Relaxed structures from a DFT study of Sc on Si's site at the C core of the 90° Shockley partial in SiC (F-43m)

They can include metastable forms and reference structures, such as a clean host or a free molecule. Learned potentials proposed many of the starting structures, and made any amorphous part.

The defect in the dipole's cell (C288ScSi287, charge +1), relaxed in r2SCAN:
576
Lattice="15.0888 -15.1411 0.0158 16.9147 15.1411 -0.0209 0 0 12.3218" pbc="T T T"
C 15.644 -5.362 0.005
C 20.928 -5.381 0.007
Si 22.702 -4.783 0.023
Si 6.603 -4.704 0.01
Si 17.43 -4.735 0.003
C 22.749 -2.902 0.026
C 27.849 -2.909 0.006
C 6.529 -2.805 0.005
C 12.185 -2.821 0.002
C 17.527 -2.846 0
Si 2.884 -2.203 0.007
Si 14.026 -2.201 0.003
C 2.642 -0.311 0.02
C 14.273 -0.314 0.004
Si 6.047 0.374 0.025
C 16.262 2.211 -0.002
Si 18.068 2.842 -0.006
Si 12.823 2.905 -0.001
C 18.147 4.732 0.001
C 23.545 4.673 0.03
C 12.863 4.766 0.006
Si 19.949 5.35 0.005
Si 25.361 5.345 0.013
Si 14.63 5.382 0.003
C 9.343 7.245 -0.001
C 14.636 7.256 0.006
C 19.966 7.251 0.002
Si 11.107 7.86 0.021
Si 16.403 7.888 0
Si 21.759 7.879 0.007
C 11.084 9.719 0.049
C 16.368 9.774 -0.006
C 21.734 9.787 -0.005
Si 12.83 10.364 0.006
Si 18.132 10.406 -0.009
C 18.041 12.298 -0.018
Si 10.928 0.507 0.113
Si 23.485 2.733 0.074
Si 24.522 -2.315 0.171
C 25.045 -0.488 0.608
Si 8.788 0.517 1.194
C 26.599 -0.455 1.299
C 13.079 -12.938 1.539
Si 14.828 -12.295 1.546
C 14.75 -10.405 1.546
C 20.038 -10.365 1.531
Si 11.127 -9.791 1.55
Si 16.509 -9.769 1.546
C 11.15 -7.864 1.546
C 16.495 -7.884 1.544
C 21.781 -7.879 1.54
Si 18.262 -7.25 1.544
Si 12.935 -7.247 1.547
C 18.289 -5.372 1.544
C 7.549 -5.296 1.546
C 12.97 -5.344 1.547
Si 20.062 -4.757 1.546
Si 9.366 -4.671 1.511
Si 14.772 -4.729 1.546
C 20.132 -2.88 1.541
C 14.871 -2.835 1.548
C 9.404 -2.732 1.457
Si 11.323 -2.163 1.527
Si 16.688 -2.206 1.54
C 22.115 -0.418 1.492
C 16.916 -0.32 1.526
Si 18.743 0.309 1.499
Si 30.185 0.314 1.502
C 3.273 2.23 1.531
C 13.635 2.224 1.54
C 18.934 2.195 1.53
C 8.449 2.321 1.472
Sc 26.198 2.614 1.488
Si 20.77 2.797 1.539
Si 4.986 2.913 1.514
Si 15.42 2.854 1.54
Si 10.203 2.955 1.53
C 15.49 4.738 1.542
C 20.838 4.704 1.544
C 10.22 4.797 1.54
C 26.256 4.82 1.538
Si 6.7 5.411 1.51
Si 11.991 5.388 1.546
Si 17.274 5.368 1.541
C 22.667 7.248 1.549
C 17.291 7.258 1.541
Si 13.751 7.878 1.547
Si 19.073 7.886 1.54
C 13.717 9.752 1.547
C 19.045 9.785 1.535
Si 15.468 10.395 1.535
Si 20.824 10.422 1.534
C 15.381 12.277 1.521
Si 17.118 12.928 1.52
C 16.911 14.819 1.511
Si 23.55 -7.285 1.551
Si 7.546 -7.236 1.558
C 23.546 -5.441 1.56
Si 25.295 -4.825 1.626
C 3.832 -2.817 1.553
Si 21.903 -2.286 1.554
Si 26.967 -2.303 1.553
Si 5.612 -2.157 1.566
C 5.342 -0.264 1.607
C 11.715 -0.294 1.586
Si 3.477 0.349 1.558
Si 13.487 0.34 1.554
Si 22.655 5.317 1.569
C 11.99 7.246 1.557
C 25.266 -2.982 1.717
C 24.098 2.016 1.667
Si 23.844 0.209 1.861
C 9.085 -0.277 2.926
Si 8.59 -2.12 3.032
C 29.306 -0.344 3.009
Si 21.308 0.261 3.027
Si 27.441 0.278 2.995
Si 7.583 2.96 3.021
C 7.584 4.804 3.046
C 15.735 -12.926 3.087
Si 17.472 -12.28 3.089
C 12.064 -10.419 3.086
C 17.404 -10.4 3.086
Si 13.837 -9.782 3.085
Si 19.153 -9.755 3.081
C 8.434 -7.863 3.108
C 13.83 -7.884 3.085
C 19.136 -7.887 3.083
Si 15.609 -7.256 3.085
Si 20.897 -7.27 3.082
Si 10.236 -7.235 3.081
C 15.644 -5.365 3.084
C 20.902 -5.418 3.086
C 10.256 -5.299 3.073
Si 22.669 -4.845 3.093
Si 6.653 -4.65 3.093
Si 12.079 -4.708 3.086
Si 17.428 -4.737 3.084
C 22.668 -3.024 3.09
C 27.853 -2.897 3.098
C 12.156 -2.802 3.095
C 17.523 -2.85 3.082
C 6.649 -2.672 3.09
Si 2.874 -2.204 3.086
Si 14.016 -2.196 3.089
Si 19.314 -2.228 3.079
C 2.642 -0.31 3.085
C 14.272 -0.309 3.106
C 19.516 -0.342 3.061
Si 0.83 0.326 3.068
Si 16.091 0.326 3.083
Si 10.863 0.361 3.101
C 11.012 2.243 3.064
C 16.267 2.211 3.079
C 21.581 2.151 3.126
C 5.834 2.346 3.065
Si 18.073 2.84 3.077
Si 29.057 2.814 3.071
Si 12.789 2.864 3.078
C 12.845 4.739 3.084
C 18.152 4.733 3.08
C 23.54 4.673 3.129
Si 25.36 5.339 3.074
Si 9.346 5.409 3.075
Si 14.62 5.368 3.082
Si 19.955 5.353 3.084
C 14.63 7.247 3.085
C 9.341 7.256 3.083
C 19.976 7.262 3.08
Si 11.111 7.855 3.102
Si 16.399 7.883 3.08
Si 21.774 7.895 3.084
C 11.093 9.704 3.129
C 16.365 9.769 3.076
C 21.765 9.826 3.075
Si 12.83 10.366 3.091
Si 18.128 10.403 3.072
C 18.035 12.294 3.062
Si 14.475 12.916 3.053
Si 5.996 0.506 3.187
C 27.36 2.116 3.196
Si 23.46 2.735 3.196
Si 24.349 -2.345 3.271
C 23.825 -0.523 3.731
Si 8.128 0.523 4.281
C 22.285 -0.507 4.409
C 26.73 -0.399 4.548
C 13.086 -12.934 4.631
Si 14.832 -12.296 4.631
C 14.748 -10.406 4.627
C 20.038 -10.363 4.629
Si 11.152 -9.789 4.622
Si 16.508 -9.77 4.626
C 11.141 -7.874 4.622
C 16.494 -7.885 4.626
C 21.781 -7.878 4.623
Si 12.934 -7.253 4.622
Si 18.26 -7.253 4.623
Si 23.55 -7.278 4.639
Si 7.542 -7.232 4.639
C 12.969 -5.351 4.622
C 18.286 -5.376 4.625
C 23.545 -5.429 4.646
C 7.547 -5.296 4.637
Si 20.059 -4.766 4.624
Si 9.363 -4.673 4.625
Si 14.772 -4.733 4.624
C 20.127 -2.895 4.622
C 3.818 -2.831 4.621
C 14.874 -2.84 4.624
C 9.399 -2.734 4.626
Si 21.9 -2.331 4.613
Si 26.958 -2.276 4.631
Si 5.587 -2.161 4.626
Si 16.688 -2.207 4.622
C 16.912 -0.32 4.622
Si 3.429 0.347 4.635
Si 13.437 0.345 4.645
Si 18.722 0.315 4.607
Si 30.168 0.317 4.568
C 3.269 2.231 4.617
C 13.625 2.224 4.622
C 18.913 2.203 4.629
C 8.44 2.323 4.558
Si 20.738 2.818 4.638
Si 26.362 2.799 4.633
Si 4.986 2.917 4.621
Si 10.197 2.916 4.598
Si 15.417 2.851 4.619
C 15.488 4.736 4.622
C 20.829 4.719 4.633
C 26.282 4.71 4.618
C 10.216 4.773 4.611
Si 22.647 5.332 4.647
Si 6.702 5.409 4.597
Si 11.986 5.38 4.626
Si 17.274 5.366 4.621
C 11.988 7.24 4.638
C 17.29 7.256 4.62
C 22.662 7.256 4.632
Si 13.75 7.873 4.626
Si 19.072 7.883 4.62
C 13.719 9.744 4.625
C 19.041 9.78 4.612
Si 15.467 10.397 4.614
Si 20.82 10.414 4.613
C 15.378 12.284 4.6
Si 17.117 12.93 4.599
C 16.907 14.822 4.582
Si 25.302 -4.824 4.684
C 25.276 -2.979 4.74
Si 11.29 -2.163 4.651
C 5.204 -0.286 4.674
C 11.567 -0.272 4.691
C 24.554 2.136 4.736
Si 24.982 0.257 4.942
C 7.828 -0.287 5.996
Si 21.504 0.259 6.049
Si 8.324 -2.155 6.105
C 19.618 -0.339 6.104
C 29.369 -0.339 6.119
Si 27.565 0.265 6.075
C 21.677 2.156 6.141
C 5.881 2.259 6.145
Si 29.054 2.825 6.147
Si 7.589 2.947 6.108
C 7.583 4.793 6.131
Si 9.347 5.396 6.15
C 18.041 12.298 6.143
Si 14.474 12.909 6.139
C 15.736 -12.926 6.17
Si 17.472 -12.278 6.172
C 12.061 -10.417 6.168
C 17.406 -10.395 6.167
Si 13.84 -9.781 6.167
Si 19.152 -9.737 6.163
C 8.442 -7.883 6.177
C 13.826 -7.883 6.166
C 19.142 -7.868 6.164
Si 15.608 -7.255 6.166
Si 10.241 -7.25 6.163
Si 20.909 -7.249 6.163
C 15.643 -5.363 6.166
C 20.928 -5.38 6.168
C 10.27 -5.33 6.153
Si 22.701 -4.783 6.184
Si 6.602 -4.703 6.173
Si 12.087 -4.722 6.163
Si 17.43 -4.734 6.164
C 22.751 -2.901 6.185
C 27.85 -2.92 6.166
C 6.529 -2.804 6.167
C 12.184 -2.824 6.164
C 17.53 -2.845 6.162
Si 2.884 -2.203 6.169
Si 14.025 -2.203 6.165
Si 19.331 -2.221 6.154
C 2.641 -0.311 6.183
C 14.272 -0.315 6.167
Si 0.821 0.326 6.156
Si 16.08 0.325 6.156
Si 6.048 0.374 6.185
C 16.259 2.212 6.164
C 27.272 2.156 6.175
C 11.059 2.344 6.154
Si 18.063 2.844 6.163
Si 23.544 2.751 6.224
Si 12.822 2.905 6.16
C 18.146 4.734 6.165
C 23.548 4.679 6.189
C 12.862 4.766 6.166
Si 25.355 5.324 6.159
Si 14.629 5.382 6.163
Si 19.948 5.354 6.168
C 9.343 7.244 6.159
C 14.636 7.257 6.166
C 19.965 7.253 6.164
Si 11.107 7.858 6.181
Si 16.403 7.889 6.16
Si 21.757 7.88 6.167
C 11.084 9.716 6.209
C 16.367 9.775 6.155
C 21.733 9.788 6.157
Si 12.831 10.357 6.165
Si 18.132 10.406 6.152
Si 24.523 -2.322 6.331
Si 10.928 0.507 6.273
C 25.055 -0.502 6.765
Si 8.787 0.517 7.355
C 26.592 -0.498 7.47
C 9.404 -2.734 7.619
C 8.449 2.321 7.633
C 13.07 -12.937 7.698
Si 14.827 -12.295 7.705
C 14.748 -10.406 7.706
C 20.039 -10.365 7.692
Si 11.134 -9.812 7.71
Si 16.51 -9.768 7.706
C 11.132 -7.889 7.707
C 16.495 -7.883 7.705
C 21.78 -7.88 7.701
Si 12.93 -7.259 7.708
Si 23.55 -7.287 7.712
Si 7.546 -7.242 7.719
Si 18.263 -7.248 7.705
C 12.964 -5.353 7.708
C 18.292 -5.368 7.705
C 23.544 -5.444 7.721
C 7.549 -5.301 7.708
Si 20.067 -4.751 7.707
Si 9.365 -4.674 7.672
Si 14.77 -4.733 7.707
C 20.145 -2.869 7.701
C 3.832 -2.816 7.714
C 14.871 -2.837 7.709
Si 21.922 -2.271 7.715
Si 26.967 -2.329 7.712
Si 5.612 -2.156 7.726
Si 11.322 -2.165 7.688
Si 16.69 -2.206 7.701
C 22.164 -0.383 7.65
C 11.713 -0.296 7.747
C 16.921 -0.319 7.688
Si 3.479 0.349 7.718
Si 13.485 0.34 7.716
Si 18.753 0.312 7.66
Si 30.18 0.313 7.664
C 3.28 2.231 7.691
C 13.632 2.224 7.702
C 18.947 2.199 7.692
Si 26.276 2.724 7.701
Si 20.792 2.803 7.697
Si 4.991 2.914 7.674
Si 15.416 2.856 7.702
Si 10.202 2.955 7.691
C 15.489 4.739 7.704
C 20.843 4.708 7.705
C 26.245 4.665 7.697
C 10.22 4.797 7.701
Si 22.656 5.321 7.729
Si 6.701 5.411 7.671
Si 11.991 5.387 7.707
Si 17.272 5.371 7.703
C 11.99 7.245 7.718
C 22.667 7.249 7.71
C 17.289 7.26 7.702
Si 13.751 7.876 7.708
Si 19.072 7.888 7.701
C 13.718 9.749 7.708
C 19.044 9.786 7.696
Si 15.467 10.396 7.696
Si 20.823 10.423 7.695
C 15.378 12.282 7.681
Si 17.116 12.928 7.681
C 16.907 14.82 7.672
Si 25.294 -4.834 7.787
C 5.343 -0.263 7.768
C 24.381 2.105 7.82
C 25.263 -2.994 7.877
Si 23.917 0.232 8.029
C 9.084 -0.278 9.087
Si 27.401 0.262 9.112
C 15.746 -12.926 9.237
Si 17.48 -12.278 9.245
C 12.059 -10.426 9.247
C 17.406 -10.399 9.245
Si 13.839 -9.785 9.247
Si 19.154 -9.753 9.241
C 13.827 -7.887 9.246
C 19.137 -7.886 9.244
Si 15.609 -7.256 9.246
Si 20.898 -7.268 9.242
Si 10.237 -7.241 9.246
C 15.644 -5.365 9.245
C 20.904 -5.415 9.247
C 10.255 -5.305 9.233
Si 12.078 -4.711 9.247
Si 17.43 -4.735 9.244
C 17.528 -2.848 9.242
C 6.649 -2.672 9.25
Si 2.874 -2.205 9.246
Si 14.015 -2.197 9.25
Si 19.322 -2.223 9.239
Si 8.589 -2.12 9.192
C 2.644 -0.31 9.244
C 19.534 -0.336 9.218
C 29.291 -0.338 9.166
Si 0.834 0.327 9.225
Si 16.092 0.326 9.241
Si 21.335 0.268 9.181
C 11.011 2.242 9.225
C 16.267 2.212 9.237
C 27.254 2.158 9.189
C 5.835 2.347 9.227
Si 18.074 2.842 9.232
Si 29.049 2.813 9.214
Si 12.788 2.864 9.239
Si 7.584 2.96 9.182
C 12.844 4.739 9.246
C 18.152 4.735 9.239
C 7.584 4.804 9.207
Si 25.358 5.32 9.25
Si 9.346 5.408 9.236
Si 14.619 5.369 9.244
Si 19.955 5.356 9.244
C 14.629 7.247 9.247
C 9.341 7.255 9.244
C 19.975 7.263 9.24
Si 16.398 7.884 9.241
Si 21.772 7.896 9.246
C 16.364 9.77 9.236
C 21.764 9.826 9.235
Si 18.128 10.404 9.233
C 18.035 12.294 9.222
Si 14.47 12.917 9.214
C 8.442 -7.885 9.256
Si 22.671 -4.842 9.254
Si 6.652 -4.649 9.251
C 22.674 -3.019 9.251
C 27.854 -2.906 9.259
C 12.155 -2.805 9.255
C 14.272 -0.309 9.265
Si 10.862 0.361 9.262
Si 5.996 0.507 9.347
C 21.65 2.155 9.26
C 23.547 4.679 9.292
Si 11.111 7.853 9.264
C 11.093 9.701 9.291
Si 12.831 10.36 9.254
Si 24.356 -2.344 9.43
Si 23.539 2.756 9.356
C 23.836 -0.513 9.896
Si 8.128 0.523 10.444
C 22.293 -0.504 10.568
C 26.727 -0.403 10.687
Si 30.173 0.314 10.721
C 8.44 2.323 10.719
C 16.911 14.82 10.736
C 13.104 -12.936 10.753
Si 14.842 -12.294 10.772
C 14.751 -10.405 10.786
C 20.038 -10.363 10.79
Si 11.157 -9.788 10.793
Si 16.511 -9.768 10.786
C 11.143 -7.874 10.784
C 16.495 -7.884 10.786
C 21.781 -7.878 10.783
Si 12.936 -7.252 10.786
Si 18.261 -7.252 10.784
Si 23.55 -7.278 10.8
Si 7.542 -7.232 10.793
C 12.969 -5.351 10.783
C 18.287 -5.375 10.785
C 23.545 -5.429 10.806
C 7.547 -5.297 10.789
Si 20.061 -4.765 10.785
Si 25.301 -4.823 10.846
Si 9.363 -4.673 10.785
Si 14.772 -4.732 10.785
C 20.13 -2.893 10.783
C 3.818 -2.831 10.782
C 14.874 -2.84 10.784
C 9.399 -2.734 10.785
Si 21.904 -2.329 10.774
Si 26.957 -2.276 10.786
Si 5.588 -2.162 10.786
Si 11.29 -2.163 10.812
Si 16.689 -2.207 10.781
C 5.205 -0.286 10.834
C 16.915 -0.32 10.779
Si 3.429 0.347 10.795
Si 13.437 0.345 10.805
Si 18.725 0.315 10.761
C 3.27 2.232 10.777
C 13.626 2.224 10.782
C 18.922 2.203 10.773
Si 20.75 2.816 10.775
Si 26.381 2.796 10.772
Si 4.986 2.917 10.782
Si 10.197 2.916 10.76
Si 15.418 2.852 10.778
C 15.489 4.736 10.783
C 20.832 4.718 10.787
C 26.288 4.709 10.781
C 10.216 4.773 10.772
Si 22.649 5.332 10.814
Si 6.702 5.41 10.758
Si 11.986 5.38 10.788
Si 17.274 5.366 10.78
C 11.988 7.24 10.8
C 17.29 7.256 10.781
C 22.663 7.256 10.79
Si 13.75 7.873 10.789
Si 19.072 7.883 10.781
C 13.719 9.745 10.789
C 19.042 9.78 10.773
Si 15.467 10.396 10.774
Si 20.82 10.414 10.773
C 15.38 12.282 10.758
Si 17.118 12.928 10.758
C 25.275 -2.978 10.902
C 11.567 -0.272 10.852
C 24.571 2.139 10.923
Si 24.989 0.256 11.116
C 27.431 2.095 12.13
C 7.827 -0.287 12.157
Si 21.485 0.252 12.211
Si 27.605 0.259 12.191
C 15.731 -12.926 12.324
Si 17.469 -12.278 12.33
C 12.071 -10.413 12.329
C 17.405 -10.395 12.327
Si 13.842 -9.777 12.329
Si 19.152 -9.738 12.323
C 8.435 -7.86 12.324
C 13.83 -7.879 12.327
C 19.142 -7.869 12.325
Si 15.61 -7.253 12.327
Si 10.242 -7.243 12.327
Si 20.909 -7.25 12.324
C 10.271 -5.324 12.313
Si 12.089 -4.719 12.324
Si 8.325 -2.154 12.266
Si 19.326 -2.225 12.314
C 29.391 -0.354 12.275
C 19.605 -0.343 12.262
Si 0.821 0.326 12.315
Si 16.081 0.325 12.314
C 21.633 2.15 12.283
C 5.88 2.259 12.307
C 11.06 2.344 12.316
Si 29.092 2.823 12.28
Si 7.588 2.947 12.27
C 7.583 4.794 12.292
Si 9.347 5.397 12.311
Si 14.482 12.905 12.299
